Calculated properties

1. bare Mo(110), reaction Ru(tmm)(CO)3 → Ru(tmm)(CO)2* + CO* (Ru(tmm)(CO)3 = tricarbonyl(trimethylenemethane)ruthenium) at a full inhibitor layer of aniline (bound by aniline → C6H6N* + ½ H2; 2.6 per nm²), 1.54 nm² cell: rev-vdW-DF2//r2SCAN+rVV10 (remark: not checked against measurements; the inhibitors move aside, over an unknown barrier) reaction energy (from the separated reactants to the adsorbed products) 0.04 eV